CsVF4 (P2/c), (10-1) surface, ending in Cs2F2 over 3 F, from the bulk band edges; r²SCAN+U; E<sub>vac</sub> − E<sub>CBM</sub>: 1.96 eV
AgZnGaS<sub>3</sub> (Cm, #8), Ag vacancy (V<sub>Ag</sub>); DD-RSH-CAM (remark: further charges may be stable); transition level ε(-/+) measured from the VBM: 0.45 eV; transition level ε(-/+) measured down from the CBM: 2.01 eV
(001) InSe surface (I4/mmm, #139), top layer In, then Se; DFT (r2SCAN); outward displacement of the outermost In atoms relative to the slab centre: -0.06 Å
CdTe, migration of the O interstitial, net charge 0; RPA+ on r²SCAN's orbitals (remark: this method missed its lab check); barrier to long-range migration in 3D: 0.98 eV
InGaZnO4 (P2/m), Li on Zn's site next to Li on Zn's site, an ordered alloy; hybrid DFT (HSE06); complex binding energy ((Li<sub>Zn</sub>-Li<sub>Zn</sub>)′ from Li<sub>Zn</sub>′ + Li<sub>Zn</sub><sup>×</sup>, positive if bound): 0.23 eV; complex binding energy ((Li<sub>Zn</sub>-Li<sub>Zn</sub>)′′ from Li<sub>Zn</sub>′ + Li<sub>Zn</sub>′, positive if bound): -0.40 eV
ordered ferroelectric HfZrO<sub>4</sub> (Pc, #7), migration of the La interstitial, triply positive; DFT (r2SCAN) (remark: r2SCAN's barrier changed by -0.43 eV from the smaller supercell to the larger, so it may not be converged in the cell's size; In r2SCAN a form with the displaced host atom further from the guest, or the host further rearranged, lies up to 0.4 eV below the lowest compact form; The r2SCAN search in 96 sites also met a path whose top is at only about 2.9 eV; The lowest form's or the saddle's largest moves, in the smaller cell and then in HSE06, add up to over 0.8 Å, so HSE06's value is less sure); migration barrier along [0 0 1]: 3.22 eV; diffusion barrier in the (0 1 0) plane (upper limit): 3.41 eV; upper-bound estimate of the three-dimensional migration energy barrier: 4.47 eV
Fr<sub>3</sub>Lu(PO<sub>4</sub>)<sub>2</sub> (P-3m1, #164), interstitial O (O<sub>i</sub>); hybrid DFT (HSE06); transition level ε(0/+) measured from the VBM: 1.10 eV; transition level ε(0/+) measured down from the CBM: 4.98 eV; transition level ε(-/0) measured from the VBM: 3.46 eV; transition level ε(-/0) measured down from the CBM: 2.62 eV; transition level ε(2-/-) measured from the VBM: 4.55 eV; transition level ε(2-/-) measured down from the CBM: 1.53 eV
Li<sub>3</sub>SbO<sub>4</sub> (P2/c, #13), Cl atom occupying an O lattice site (Cl<sub>O</sub>), Wyckoff position 4g (0.26, 0.14, 0.02); hybrid DFT (HSE06); transition level ε(-/+) measured from the VBM: 4.26 eV; transition level ε(-/+) measured down from the CBM: 0.89 eV
Sr2YGaTe5 (Cmc21), (100) surface, ending in half a plane of Sr2YGaTe5 over Sr2YGaTe5, from the bulk band edges; r²SCAN+rVV10; ionization potential (IP): 4.85 eV
(10-11) La<sub>4</sub>Ti<sub>3</sub>O<sub>12</sub> surface (R-3, #148), top layer O, then Ti, from the bulk band edges; hybrid DFT (HSE06); ionization potential (IP): 7.24 eV
SrYF<sub>5</sub> (C2/c, #15), O atom occupying a F lattice site (O<sub>F</sub>), 4e site (0, 0.88, 0.25); r²SCAN with HSE06 band edges; PL band width W(300 K) for electron capture by the 0 state: 0.83 eV
Hg<sub>x</sub>V<sub>1−x</sub>Se (x = 0.867) (F-43m, #216), configurationally random alloy; r²SCAN+rVV10; average sphere-integrated spin moment magnitude per V atom: 2.21 μB
(11-1) Li<sub>3</sub>TaO<sub>4</sub> surface (P2/c, #13), top layer Li<sub>2</sub>O, then LiO, 2 O, LiTa, 2 O, Ta and LiO; DFT (r2SCAN); occupied surface-state level above the bulk VBM: 0.20 eV; isotropic surface stress f (tensile positive): 1.1 N/m
As<sub>2</sub>O<sub>5</sub> (P4<sub>1</sub>2<sub>1</sub>2, #92), F atom occupying an O lattice site (F<sub>O</sub>), 4a (0.44, 0.44, 0); DD-RSH-CAM (remark: further charges may be stable); transition level ε(-/+) measured from the VBM: 5.13 eV; transition level ε(-/+) measured down from the CBM: 0.71 eV
(Ga<sub>x</sub>Sc<sub>1−x</sub>)<sub>2</sub>O<sub>3</sub> (x = 0.625) (C2/m, #12), configurationally random alloy; DFT (r2SCAN); average Ga–O bond length: 1.96 Å; average Sc–O bond length: 2.07 Å
B20 CoSi, Fe at infinite dilution; DFT (r2SCAN) (remark: it replaces Co; with a chemical potential of -0.71 eV for the replaced atom); enthalpy of dissolution of the solute from its elemental form: -0.27 eV